DFT results

Within DFT (r2SCAN), KNi2In9 (P6/mmm) is found to have a ρλ product along the least favorable axis of 29.4 ×10⁻¹⁶ Ω m². Within DFT (r2SCAN), In<sub>5</sub>Mg<sub>2</sub>Ca (No. 139) is found to have a ρλ product along the least favorable axis of 14.8 ×10⁻¹⁶ Ω m². Within DFT (r2SCAN), AgPd<sub>4</sub>Sr<sub>2</sub>Ge<sub>3</sub> (No. 115) is found to have a ρλ product along the least favorable axis of 27.2 ×10⁻¹⁶ Ω m². Bi<sub>2</sub>GaIn<sub>9</sub> (No. 123) was studied in DFT (r2SCAN), where its ρλ product along the least favorable axis equals 12.7 ×10⁻¹⁶ Ω m². ZnRh<sub>6</sub>Mo (No. 123) was studied in DFT (r2SCAN), where its ρλ product along the least favorable axis equals 14.4 ×10⁻¹⁶ Ω m². Within DFT (r2SCAN), CuYSi<sub>3</sub> (No. 10) is found to have a ρλ product along the least favorable axis of 68.9 ×10⁻¹⁶ Ω m². Within DFT (r2SCAN), GaCo<sub>14</sub>Fe (No. 65) is found to have a ρλ product along the least favorable axis of 11.7 ×10⁻¹⁶ Ω m² and a current spin polarisation P of 50 %. InSbS<sub>2</sub> (No. 166) was studied in r²SCAN+rVV10, where its ρλ product along the least favorable axis equals 422 ×10⁻¹⁶ Ω m².